- N on O's site with added H near the interface of amorphous Al2O3 on amorphous InGaZnO4, 0.2 Å into the amorphous InGaZnO4 from interface 1: HSE (remark: one site in one model; includes a wider rearrangement of the stack; its depth differs with its charge; the passivant doesn't stay bonded at the defect; an unsure charge correction; not checked against measurements) binding energy (positive if bound) relative to interstitial H 4.7 Å into the amorphous InGaZnO4 (Fermi level at the VBM of amorphous InGaZnO4) -0.58 eV, binding energy (positive if bound) relative to interstitial H 4.7 Å into the amorphous InGaZnO4 (Fermi level at mid-gap of amorphous InGaZnO4) -0.58 eV